Computed values

At the r2SCAN level, a RuAl(310) slab (space group #221) (16.0 Å slab, relaxed in the 1×1 cell, cut between atomic planes 0.94 Å apart, with Ru and Al outermost on both sides, for the outermost Ru atom) (remark: r2SCAN probably overstates the clean faces' magnetism) shows an outward displacement from the ideal bulk position of -0.14 Å, an in-plane shift Δr<sub>∥</sub> from the bulk lattice site of 0.16 Å, a partial charge from Bader analysis of -1.08 e, a shortest ruthenium-aluminum distance of 2.533 Å and an atomic moment μ<sub>at</sub> of 1.01 μ_B.
At the PBEsol level, a surface step running in the [011] direction on the (100) facet with aluminum termination of NiAl (space group #221) (unreconstructed, one layer high, from the vicinal (5 -1 1) surface with terraces 10.1 Å wide, second lowest-energy edge termination in PBEsol at midway chemical potentials, whose least coordinated atom is Al with 6 neighbours, stoichiometric, for the Al atom with 6 neighbours within 2.98 Å) shows an outward displacement from the bulk position normal to the vicinal surface of -0.20 Å and an average bond length change relative to bulk of -1.0 %.